[DFT-PBE] Al3BAs4 (P-43m): lowest zone-center optical phonon frequency (negative if imaginary) = 104.4 cm^-1
[MACE-MPA-0 (machine-learned potential)] Zr3HfS8 (P-4m2, no. 115): lowest zone-center optical phonon frequency (negative if imaginary) = -36.01 cm^-1
[MACE-MPA-0 (machine-learned potential)] SnSi3O8 (P3m1, no. 156): lowest zone-center optical phonon frequency (negative if imaginary) = -208.6 cm^-1
[DFT-PBEsol] ZrHfN2 (P4/mmm, no. 123), +0.8% biaxial strain parallel to (001): lowest zone-center optical phonon frequency (negative if imaginary) = 175.1 cm^-1
[SevenNet-l3i5 (machine-learned potential)] CrN (P-6m2): lowest zone-center optical phonon frequency (negative if imaginary) = 349.4 cm^-1
[PET-OMat-S (machine-learned potential)] Co2La2I (P-6m2, no. 187): lowest zone-center optical phonon frequency (negative if imaginary) = 52.55 cm^-1
[DFT-PBE] TiSiC2 (P3m1), +2% biaxial strain in the (0001) plane: lowest zone-center optical phonon frequency (negative if imaginary) = 207.2 cm^-1
[DFT-PBE] Ti2SiGe (Pmmm): lowest zone-center optical phonon frequency (negative if imaginary) = 83.96 cm^-1
[DFT-r2SCAN] Sn3Si7 (R3m, no. 160), -2.4% biaxial strain parallel to (0001): lowest zone-center optical phonon frequency (negative if imaginary) = 46.88 cm^-1
[DFT (LDA)] B2 TlCa, +2.25% shear, axes [001] and [110]: lowest zone-center optical phonon frequency (negative if imaginary) = 132.4 cm^-1
[MACE-MPA-0 (machine-learned potential)] SnPbRb2IBr5 (Pmmm, no. 47): lowest zone-center optical phonon frequency (negative if imaginary) = -70.38 cm^-1
[DFT-PBE] Al3GaP2As2 (Pmm2, no. 25): lowest zone-center optical phonon frequency (negative if imaginary) = 76.87 cm^-1, mean clamped-ion dielectric constant = 9.538, long-wavelength refractive index n_∞ averaged over polarisation directions = 3.088
[DFT-PBEsol] Zn2Cd2Se2TeS (P3m1, no. 156): lowest zone-center optical phonon frequency (negative if imaginary) = 27.46 cm^-1
[DFT-r2SCAN] Zn3HgS4 (Pm, no. 6), +2% biaxial strain parallel to (010): lowest zone-center optical phonon frequency (negative if imaginary) = 32.50 cm^-1
[DFT-PBE] AuLiCl2 (R-3m, no. 166): lowest zone-center optical phonon frequency (negative if imaginary) = -90.88 cm^-1, mean clamped-ion dielectric constant = 4.587, long-wavelength refractive index n_∞ averaged over polarisation directions = 2.142
[MACE-MPA-0+D3(BJ) (machine-learned potential)] GaAlNP (P3m1), -3% uniaxial strain along [11-20], other dimensions held: lowest zone-center optical phonon frequency (negative if imaginary) = 114.0 cm^-1